First-principles data

amorphous SiO2 with 4.1 OH per nm², band of the Si-O stretch of OH bonded to Si (mixed with the Si-O stretch of O bonded to Hf and Si; 2 modes per cell) at the reacting site after the step O-H* + O-Hf(C5H5)(NMe2)2* → (O)2Hf(C5H5)(NMe2)* + HNMe2 (earlier: HfCp(NMe2)3 binds at O-H and loses NMe2 as HNMe2), 1.5 nm² cell by DFT (PBEsol) (remark: such values missed their lab check in r2SCAN+rVV10; one small patch, and a learned potential made the glass; the product may have lower forms) => intensity-weighted band centre (harmonic) 956 1/cm